Computed values

B2GP-PLYP-D3(BJ)//ωB97X-D3(BJ) predicts that the Ga(SiCl₃)Cl + Cl⁻ channel of DEA to gaseous Ga(SiCl₃)Cl₂ (remark: not checked against measurements) has a thermodynamic energy threshold E_thr at 0 K of 0.67 eV.
PBE0-D3(BJ)//ωB97X-D3(BJ) gives the BH₂ + Br⁻ channel of DEA to gaseous BH₂Br (remark: not checked against measurements) a thermodynamic energy threshold E_thr at 0 K of 1.28 eV.
PBE0-D3(BJ)//ωB97X-D3(BJ) predicts that the gas-phase dissociative electron attachment e⁻ + Ir(thd) → Ir + thd⁻ (thd: 2,2,6,6-tetramethyl-3,5-heptanedionato) (remark: not checked against measurements; includes a large, rough spin-orbit shift) has a thermodynamic energy threshold E_thr at 0 K of 0.47 eV.
B2GP-PLYP-D3(BJ)//ωB97X-D3(BJ) gives the gas-phase dissociative ionization e⁻ + GeH2(iPr) → GeH2 + iPr⁺ + 2 e⁻ (remark: not checked against measurements) a thermodynamic energy threshold E_thr at 0 K of 9.24 eV.
B2GP-PLYP-D3(BJ)//ωB97X-D3(BJ) predicts that the inelastic electron–P₂H₄ collision yielding the cation PH₂⁺ and the anion PH₂⁻ in the gas phase (parent molecule: diphosphane) (remark: not checked against measurements) has a thermodynamic energy threshold E_thr at 0 K of 11.03 eV.
PBE0-D3(BJ)//ωB97X-D3(BJ) gives the gas-phase ion-pair formation e⁻ + Si(GeH3)(OMe)3 → Si(GeH3)(OMe)2⁺ + OCH3⁻ + e⁻ (remark: not checked against measurements) a thermodynamic energy threshold E_thr at 0 K of 9.42 eV.
r2SCAN-D4//ωB97X-D3(BJ) predicts that the gas-phase dissociative ionization e⁻ + Se(iPr)Cl → SeCl + iPr⁺ + 2 e⁻ (remark: not checked against measurements) has a thermodynamic energy threshold E_thr at 0 K of 9.74 eV.
r2SCAN-D4//ωB97X-D3(BJ) predicts that the gas-phase dipolar dissociation e⁻ + Ru(OAc) → Ru⁺ + OAc⁻ + e⁻ (remark: not checked against measurements; an atom's spin-orbit lowering may be too small) has a thermodynamic energy threshold E_thr at 0 K of 7.98 eV.
B2GP-PLYP-D3(BJ)//ωB97X-D3(BJ) gives F⁻ formation from gaseous TeF₄ by electron-induced ion-pair dissociation, leaving TeF₃⁺ (remark: not checked against measurements) a thermodynamic energy threshold E_thr at 0 K of 9.42 eV.
r2SCAN-D4//ωB97X-D3(BJ) predicts that the gas-phase dissociative ionization e⁻ + Mo(NtBu)2(NH2)2 → Mo(NtBu)(NH2)2⁺ + NtBu + 2 e⁻ (remark: not checked against measurements) has a thermodynamic energy threshold E_thr at 0 K of 10.80 eV.
CCSD(T)//ωB97X-D3(BJ) gives Br⁻ formation from gaseous RhCl₂Br by electron-induced ion-pair dissociation, leaving RhCl₂⁺ (remark: not checked against measurements; a ground state's spin is unsure) a thermodynamic energy threshold E_thr at 0 K of 8.51 eV.
B2GP-PLYP-D3(BJ)//ωB97X-D3(BJ) gives the gas-phase ion-pair formation e⁻ + AgCl(N2) → AgCl⁻ + N2⁺ + e⁻ (remark: not checked against measurements) a thermodynamic energy threshold E_thr at 0 K of 14.61 eV.
PBE0-D3(BJ)//ωB97X-D3(BJ) gives the gas-phase dissociative ionization e⁻ + HiPr-amd → CH3CHNC(CH3)NHCH(CH3)2 + CH3⁺ + 2 e⁻ (parent molecule: N,N'-diisopropylacetamidine) a thermodynamic energy threshold E_thr at 0 K of 12.99 eV.
B2GP-PLYP-D3(BJ)//ωB97X-D3(BJ) gives the gas-phase dissociative electron attachment e⁻ + Ga(dmae) → Ga + dmae⁻ (dmae: 2-dimethylaminoethoxo) (remark: not checked against measurements) a thermodynamic energy threshold E_thr at 0 K of 2.80 eV.
PBE0-D3(BJ)//ωB97X-D3(BJ) predicts that the SiH(NSi₂H₆) + H⁻ channel of DEA to gaseous SiH₂(NSi₂H₆) (remark: not checked against measurements) has a thermodynamic energy threshold E_thr at 0 K of 1.81 eV.
CCSD(T)//ωB97X-D3(BJ) gives the gas-phase dissociative ionization e⁻ + InMe(NHMe) → In(NHMe)⁺ + CH3 + 2 e⁻ (remark: not checked against measurements) a thermodynamic energy threshold E_thr at 0 K of 8.09 eV.
r2SCAN-D4//ωB97X-D3(BJ) predicts that the gas-phase dissociative electron attachment e⁻ + Mo(C4H6) → Mo⁻ + 1,3-C4H6 (ligand: butadiene) (remark: not checked against measurements; a ground state's spin is unsure) has a thermodynamic energy threshold E_thr at 0 K of 0.78 eV.
B2GP-PLYP-D3(BJ)//ωB97X-D3(BJ) predicts that the gas-phase dissociative ionization e⁻ + Re(OH) → Re + OH⁺ + 2 e⁻ (remark: not checked against measurements; includes a large, rough spin-orbit shift) has a thermodynamic energy threshold E_thr at 0 K of 16.49 eV.
ωB97M-V//ωB97X-D3(BJ) gives the gas-phase dissociative electron attachment e⁻ + AlCl3(SMe2) → AlCl2(SMe2)⁻ (as loosely held pieces) + Cl (remark: not checked against measurements) a thermodynamic energy threshold E_thr at 0 K of 3.50 eV.
ωB97M-V//ωB97X-D3(BJ) predicts that the gas-phase dissociative ionization e⁻ + InCl3(NHMe2) → InCl3⁺ + HNMe2 + 2 e⁻ (remark: not checked against measurements) has a thermodynamic energy threshold E_thr at 0 K of 12.53 eV.
ωB97M-V//ωB97X-D3(BJ) predicts that the gas-phase dissociative electron attachment e⁻ + IrHF2 → IrF2⁻ + H (remark: not checked against measurements) has a thermodynamic energy threshold E_thr at 0 K of 0.12 eV.
CCSD(T)//ωB97X-D3(BJ) predicts that the gas-phase dissociative ionization e⁻ + WO(NH2)2 → WO(NH2) + NH2⁺ + 2 e⁻ (remark: not checked against measurements; some of this molecule's thresholds have a large triples correction) has a thermodynamic energy threshold E_thr at 0 K of 15.75 eV.
r2SCAN-D4//ωB97X-D3(BJ) predicts that the gas-phase dissociative ionization e⁻ + ZrCp(OH)3 → Zr(OH)3⁺ + Cp + 2 e⁻ (remark: not checked against measurements) has a thermodynamic energy threshold E_thr at 0 K of 10.12 eV.
B2GP-PLYP-D3(BJ)//ωB97X-D3(BJ) gives the gas-phase dissociative electron attachment e⁻ + BMe(NEt2) → BMe + NEt2⁻ (remark: not checked against measurements) a thermodynamic energy threshold E_thr at 0 K of 3.52 eV.